Calculated properties

SevenNet-l3i5 (machine-learned potential) run on Ta5Nb3 in P4/mmm finished: incompressibility = 191 GPa
r²SCAN run on CaInI3 in R3m finished: incompressibility = 14 GPa
MACE-MPA-0 (machine-learned potential) run on Re3TiS4Te4 in R3m finished: incompressibility = 67 GPa
rev-vdW-DF2 run on L12 LaPd3 finished: incompressibility = 116 GPa